Task: estimate the PBEsol ΔSCF on r2SCAN+rVV10 geometries result for a C atom (bonded to 2 H, C and In) of intact adsorbed (3-dimethylaminopropyl)dimethylindium on amorphous InGaZnO4 with 6.9 OH per nm² (coverage 0.86 per nm²) (remark: its lab check passed, but had no case like this; one small patch, and a learned potential made the glass; the surface is metastable, as it has a lower form; partly dissociated, with a bond stretched by over 18%; a bond of the surface opens).
Answer: C 1s binding energy (referenced to the vacuum level of the adsorbate-free surface, calibrated to one measured line) 288.37 eV

Task: estimate the r2SCAN ΔSCF on r2SCAN+rVV10 geometries result for a C atom (bonded to 2 H and 2 C; one of 2 alike) of intact adsorbed butanal on OH-terminated anatase TiO$_{2}$(001) (4.7 terminal OH nm⁻²) (0.78 nm⁻² coverage) (remark: the real surface's full reconstruction is left out; at best metastable, as a reacted form is lower; a bond of the surface opens).
Answer: C 1s binding energy (referenced to the vacuum level of the adsorbate-free surface, calibrated to one measured line) 290.61 eV